[PBEsol] ruthenium metal (P63/mmc, #194), random substitution of ruthenium by titanium, 6.2 defects per 100 lattice sites: DOS at EF = 0.83 states/(eV atom)
[r2SCAN] tantalum metal (Im-3m, #229), freestanding NW (wire axis ∥ [110], D = 1.54 nm), periodic cell containing 48 atoms (remark: magnetic here, unlike the bulk, perhaps spuriously; functionals differ widely on its moments): DOS at EF = 0.982 states/(eV atom)
[PBEsol on rescaled r²SCAN geometries] rhenium (P63/mmc, #194), freestanding 0.48 nm (10-10) film, 4 atomic layers, Re termination top and bottom, bulk-truncated d12 = 0.80 Å: DOS at EF = 0.824 states/(eV atom)
[RPBE on rescaled r²SCAN geometries] ScAl (Pm-3m, #221), freestanding 2.39 nm (110) film, number of atomic layers N = 10: DOS at EF = 0.476 states/(eV atom)
[PBEsol on rescaled r²SCAN geometries] Ni2Al3 (P-3m1, #164), freestanding 1.8 nm (10-10) film, 16-atomic-layer slab with two Al-terminated surfaces: DOS at EF = 0.265 states/(eV atom)
[PBEsol on rescaled r²SCAN geometries] tantalum phosphide (I41md, #109), freestanding NW (wire axis ∥ [100], D = 1.7 nm), wire stoichiometry Ta24P24, 48 atoms in the 1D unit cell (remark: another spin state competes): DOS at EF = 0.625 states/(eV atom)
[RPBE on rescaled PBEsol geometries] Ni (Fm-3m), free-standing 0.48 nm diameter [100] nanowire, 6 atoms per repeat: DOS at EF = 1.22 states/(eV atom)
[r2SCAN] Al3Ir (P63/mmc, #194), freestanding NW (wire axis ∥ [0001], D = 0.82 nm), wire stoichiometry Al20Ir7, 27 atoms in the 1D unit cell (remark: partly reconstructed from the ideal cut): DOS at EF = 0.271 states/(eV atom)
[RPBE on rescaled r²SCAN geometries] tantalum monocarbide (Fm-3m, #225), freestanding 1.79 nm (100) film, number of atomic layers N = 8: DOS at EF = 0.350 states/(eV atom)
[PBEsol + non-self-consistent spin-orbit coupling on rescaled r²SCAN geometries] osmium monosilicide (Pm-3m, #221), freestanding 2.29 nm (110) film, number of atomic layers N = 11: DOS at EF = 0.298 states/(eV atom)
[RPBE on rescaled r²SCAN geometries] Cu2Al3 (P-3m1), free-standing 1.43 nm thick (11-20) film, 7 atomic layers: DOS at EF = 0.287 states/(eV atom)
[r2SCAN] Pt2Al3 (P-3m1, #164), freestanding NW (wire axis ∥ [0001], D = 0.44 nm), wire stoichiometry Al3Pt2, 5 atoms in the 1D unit cell: DOS at EF = 0.152 states/(eV atom)
[PBEsol] Pt (Fm-3m), free-standing 0.68 nm thick (111) film, 3 atomic layers, with 7.5 Cl atoms/nm² adsorbed in an ordered layer on the top face: DOS at EF per conductor atom = 1.62 states/(eV atom)
[LDA on PBEsol geometries] TiSi (Pnma), randomly placed Si vacancies, 6.2 per 100 lattice sites, or 12% of the Si sites, begun with parallel moments (remark: relaxed without spin): DOS at EF = 0.73 states/(eV atom)
[r²SCAN on PBEsol geometries] cobalt monosilicide (P213, #198), random distribution of interstitial carbon, c = 3.1/100 per lattice site, FM starting guess (remark: the interstitials may not be on their most stable site; this functional tends to overestimate metals' moments): DOS at EF = 0.25 states/(eV atom)
[PBEsol on rescaled r²SCAN geometries] ZrSi2 (Cmcm), free-standing 1.83 nm thick (001) film, 10 atomic layers: DOS at EF = 0.290 states/(eV atom)
[r²SCAN on PBEsol geometries] aluminum (Fm-3m, #225), random substitution of aluminum by hafnium, 12.0 defects per 100 lattice sites: DOS at EF = 0.43 states/(eV atom)
[LDA on PBEsol geometries] Mo (Im-3m), randomly placed Sb atoms on Mo sites, 3.0 per 100 lattice sites: DOS at EF = 0.57 states/(eV atom)
[LDA on PBEsol geometries] scandium monosilicide (Cmcm, #63), randomly distributed Si vacancies, defect site fraction 6.2/100 overall, 12% on Si sites, spin-polarized with FM initial guess (remark: from only two cells; relaxed without spin): DOS at EF = 0.68 states/(eV atom)
[LDA on PBEsol geometries] iridium (Fm-3m, #225), random substitution of iridium by titanium, 2.9 defects per 100 lattice sites: DOS at EF = 0.87 states/(eV atom)
[r2SCAN] TaN (P-6m2), free-standing 0.72 nm thick (0001) film, 5 atomic layers, both faces Ta-terminated, with 6.7 H atoms/nm² adsorbed in an ordered layer on the top face (remark: magnetic here, unlike the bulk, perhaps spuriously; functionals differ widely on its moments; not relaxed again in its lowest spin state; another spin state competes): DOS at EF per conductor atom = 0.329 states/(eV atom)
[r2SCAN] titanium disilicide (Fddd, #70), freestanding 1.24 nm (111) film, axes labelled so that a is shortest and c longest, 20-layer slab, both surfaces Si-terminated, cut plane 0.28 Å above the next Si layer, 4.4 O atoms/nm² in an ordered overlayer on the upper surface (remark: partly reconstructed from the ideal cut): DOS at EF per conductor atom = 0.432 states/(eV atom)
[LDA on PBEsol geometries] NiAl (Pm-3m), randomly placed Sn atoms on Al sites, 6.1 per 100 lattice sites, or 12% of the Al sites: DOS at EF = 0.38 states/(eV atom)
[r2SCAN] palladium monosilicide (Pnma, #62), freestanding 0.61 nm (001) film, 8 atomic layers thick, Si surface and Pd subsurface layers on each side, 0.73 Å apart before relaxation: DOS at EF = 0.426 states/(eV atom)